Computed values

With ωB97M-V/SMD//B3LYP-D4, we obtain for H3O⁺-assisted cleavage of the Ge–O bond by HF in water for the GeCl2(OH)-OGeH3 cluster model of GeO2 (3 additional explicit water molecules, 1 M preassociated etchant, associative pathway) (remark: this method missed its lab check; the change with temperature is unreliable) a largest free energy barrier at 80 °C measured from the reactants or any preceding minimum of 51.2 kJ mol⁻¹ and a lg(k/s⁻¹) per bond from Eyring theory at 80 °C and c(preassociated etchant) = 1 mol/L of 5.3. Calculations on water-induced Si–O bond rupture facilitated by aqueous H3PO4 in the organosilicate low-k model compound Si(CH3)(OH)2-OSi(OH)3 (direct reaction in 1 M etchant without forming an adduct, 3 extra explicit solvent waters) with ωB97M-V/SMD//B3LYP-D4 (remark: this method missed its lab check; the change with temperature is unreliable) yield a largest free energy barrier at 80 °C measured from the reactants or any preceding minimum of 99.0 kJ mol⁻¹, a log10 k (Eyring, per bond, k in s⁻¹, 80 °C, 1 M etchant) of -1.8, a largest free energy barrier at 160 °C measured from the reactants or any preceding minimum of 118.5 kJ mol⁻¹ and a log10 k (Eyring, per bond, k in s⁻¹, 160 °C, 1 M etchant) of -1.3. Calculations on the aqueous cleavage of the In-O bond of [In(OH)3-OSi(OH)3]⁻ (a cluster model of a silicate of In) by H3PO4 (3 further explicit waters, etchant at 1 mol/L, a path on which the metal first binds the new group) with ωB97M-V/SMD//B3LYP-D4 (remark: this method missed its lab check; the change with temperature is unreliable; the metal has fewer neighbors than in many solids, so may react far more easily than its film; the metal may hold too few waters; ωB97M-V's barriers on metals are below measured ones; forms with a further bridge, which can be much lower, were left out) yield a ΔG‡ at 80 °C (maximum rise in G from the reactants or any prior on- or off-path minimum) of 39.7 kJ mol⁻¹, a log10 k (Eyring, per bond, k in s⁻¹, 80 °C, 1 M etchant) of 7.0, a ΔG‡ at 160 °C (maximum rise in G from the reactants or any prior on- or off-path minimum) of 40.9 kJ mol⁻¹ and a log10 k (Eyring, per bond, k in s⁻¹, 160 °C, 1 M etchant) of 8.0. With ωB97M-V/SMD//B3LYP-D4, we obtain for the aqueous cleavage of the Sn-O bond of Sn(OH)3-OSn(OH)3 (a cluster model of SnO2) by water (no further explicit waters, etchant at 1 mol/L, hydrolysis) (remark: this method missed its lab check; the change with temperature is unreliable; the metal has fewer neighbors than in many solids, so may react far more easily than its film; the metal may hold too few waters; ωB97M-V's barriers on metals are below measured ones; forms with a further bridge, which can be much lower, were left out) a largest free energy barrier at 80 °C measured from the reactants or any preceding minimum of 37.8 kJ mol⁻¹, a log10 of the per-bond transition state theory rate in s⁻¹ at 80 °C in pure H2O of 7.3, a largest free energy barrier at 160 °C measured from the reactants or any preceding minimum of 40.0 kJ mol⁻¹ and a log10 of the per-bond transition state theory rate in s⁻¹ at 160 °C in pure H2O of 8.1. With ωB97M-V/SMD//B3LYP-D4, we obtain for the aqueous cleavage of the Si-Si bond of Si(SiH3)(OH)2-SiH3 (a cluster model of silicon) by HF (3 further explicit waters, etchant at 1 mol/L, associative path) (remark: this method missed its lab check; the change with temperature is unreliable) a largest free energy barrier at 80 °C measured from the reactants or any preceding minimum of 81.2 kJ mol⁻¹ and a log10 k (Eyring, per bond, k in s⁻¹, 80 °C, 1 M etchant) of 0.9. With ωB97M-V/SMD//B3LYP-D4, we obtain for the rupture of the Si–N linkage of the Si(OH)2-NH moiety in a ring-shaped silicon nitride model cluster, Si(OH)2NH(SiH2NH)3, by the HF2⁻ ion in water (3 added explicit waters, c(etchant) = 1 mol/L, along the associative path) (remark: this method missed its lab check; the change with temperature is unreliable; ωB97M-V's Si-N barriers are far below those from measured etch rates) a largest free energy barrier at 80 °C measured from the reactants or any preceding minimum of 67.0 kJ mol⁻¹ and a log10 k (Eyring, per bond, k in s⁻¹, 80 °C, 1 M etchant) of 3.0. Calculations on the aqueous cleavage of the Hf-O bond of Hf(OH)3-OZr(OH)3 (a cluster model of doped or mixed HfO2) by HCl (3 extra explicit H2O, [preassociated etchant] = 1 M, via initial coordination of the entering group to the metal) with ωB97M-V/SMD//B3LYP-D4 (remark: this method missed its lab check; the change with temperature is unreliable; the metal has fewer neighbors than in many solids, so may react far more easily than its film; the metal may hold too few waters; ωB97M-V's barriers on metals are below measured ones; forms with a further bridge, which can be much lower, were left out) yield a largest free energy barrier at 80 °C measured from the reactants or any preceding minimum of 83.4 kJ mol⁻¹ and a lg(k/s⁻¹) per bond from Eyring theory at 80 °C and c(preassociated etchant) = 1 mol/L of 0.5. Calculations on the cleavage of the Ti–O bond by H2SO4 in water for the Ti(OH)3-OTi(OH)3 cluster model of TiO2 (3 extra explicit H2O, [preassociated etchant] = 1 M, via initial coordination of the entering group to the metal) with ωB97M-V/SMD//B3LYP-D4 (remark: this method missed its lab check; the change with temperature is unreliable; a lower path may exist; the metal has fewer neighbors than in many solids, so may react far more easily than its film; the metal may hold too few waters; ωB97M-V's barriers on metals are below measured ones; forms with a further bridge, which can be much lower, were left out) yield a largest free energy barrier at 80 °C measured from the reactants or any preceding minimum of 43.7 kJ mol⁻¹, a lg(k/s⁻¹) per bond from Eyring theory at 80 °C and c(preassociated etchant) = 1 mol/L of 6.4, a largest free energy barrier at 160 °C measured from the reactants or any preceding minimum of 56.8 kJ mol⁻¹ and a lg(k/s⁻¹) per bond from Eyring theory at 160 °C and c(preassociated etchant) = 1 mol/L of 6.1. Calculations on the aqueous cleavage of the Ge-O bond of Ge(GeH3)3-OGeH3 (a cluster model of germanium's native oxide) by water (neat H₂O, direct path not via an adduct, 3 added explicit H₂O) with ωB97M-V/SMD//B3LYP-D4 (remark: this method missed its lab check; the change with temperature is unreliable) yield a largest free energy barrier at 80 °C measured from the reactants or any preceding minimum of 110.2 kJ mol⁻¹, a log10 of the per-bond transition state theory rate in s⁻¹ at 80 °C in pure H2O of -3.4, a largest free energy barrier at 160 °C measured from the reactants or any preceding minimum of 124.4 kJ mol⁻¹ and a log10 of the per-bond transition state theory rate in s⁻¹ at 160 °C in pure H2O of -2.0. With ωB97M-V/SMD//B3LYP-D4, we obtain for the H3PO4-assisted aqueous reaction Si(NH2)3-OSiH3 + H2O (Si–O cleavage, Si oxynitride cluster model) (3 added explicit waters, c(etchant) = 1 mol/L, along the associative path) (remark: this method missed its lab check; the change with temperature is unreliable; probably overstates the barrier, as another protonated group would leave first) a ΔG‡ at 80 °C (maximum rise in G from the reactants or any prior on- or off-path minimum) of 100.7 kJ mol⁻¹, a log10 k (Eyring, per bond, k in s⁻¹, 80 °C, 1 M etchant) of -2.0, a ΔG‡ at 160 °C (maximum rise in G from the reactants or any prior on- or off-path minimum) of 101.8 kJ mol⁻¹ and a log10 k (Eyring, per bond, k in s⁻¹, 160 °C, 1 M etchant) of 0.7. With ωB97M-V/SMD//B3LYP-D4, we obtain for the aqueous oxidation of the Si-Ge bond of SiH2(GeH3)-GeH3 (a cluster model of SiGe) by H2O2 (3 further explicit waters, etchant at 1 mol/L, multistep oxidation) (remark: this method missed its lab check; the change with temperature is unreliable; ωB97M-V's barriers for Ge and SiGe are far above those from measured etch rates) a largest free energy barrier at 80 °C measured from the reactants or any preceding minimum of 139.2 kJ mol⁻¹ and a log10 k (Eyring, per bond, k in s⁻¹, 80 °C, 1 M etchant) of -7.7. With ωB97M-V/SMD//B3LYP-D4, we obtain for OH⁻ attack on a Ga(OH)2(H2O)-AsH2 cluster representing GaAs with Ga–As bond rupture in aqueous medium (hydrolysis reaction, 6 additional explicit waters, etchant concentration 1 mol/L) (remark: this method missed its lab check; the change with temperature is unreliable; rough, as its top isn't a saddle; the metal has fewer neighbors than in many solids, so may react far more easily than its film; the metal may hold too few waters; ωB97M-V's barriers on metals are below measured ones) a largest free energy barrier at 80 °C measured from the reactants or any preceding minimum of 76.1 kJ mol⁻¹ and a log10 k (Eyring, per bond, k in s⁻¹, 80 °C, 1 M etchant) of 1.6.